* 1L ZrS2 in contact with TiN(110): r2SCAN+rVV10 with HSE06 band edges (remark: this method failed a lab check: a barrier's change between two contacts, against spectra) Schottky barrier height for electrons 0.316 eV, Schottky barrier height for holes 1.67 eV
* In in place of Si at the interface of NiSi(100) on Si(111), 1.3×10¹⁴ per cm²: r²SCAN (remark: the contact is strongly strained; the reference site may not be converged; an idealized interface; this method failed its lab check) E_seg (from bulk Si) -1.17 eV, segregation energy from bulk NiSi -0.80 eV, transfer energy from bulk Si to bulk NiSi -0.37 eV
* cubic LuNiSb(110)/cubic LaAlO3(110) heterojunction: r2SCAN+rVV10 with HSE06 band edges valence band offset E_v(film) − E_v(substrate) 4.11 eV, conduction band offset E_c(film) − E_c(substrate) -0.41 eV
* B3 BeTe(110)/orthorhombic PrScO3(100): r2SCAN+rVV10 interface separation energy 1.74 J/m2, shortest interfacial contact distance 1.54 Å, potential step due to the interface dipole 1.39 eV
* ZrCr2 on top of GaN(10-10): r²SCAN interfacial energy 0.45 J/m2
* largely disordered PdY on amorphous ZrO2: r2SCAN with HSE06 band edges (remark: a learned potential made the glass; doubtful) Schottky barrier height for holes 4.327 eV
* film of a-B0.8Si0.2O0.64N0.64 on GaAs: dielectric-dependent PBE0 (remark: a learned potential made the glass; this method failed its lab check) calculated insulator band gap 6.926 eV
* B1 MgO(100)/rhombohedral Ba2PCl(10-14): r2SCAN+rVV10 interface separation energy 0.45 J/m2, shortest interfacial contact distance 2.82 Å, potential step due to the interface dipole 0.02 eV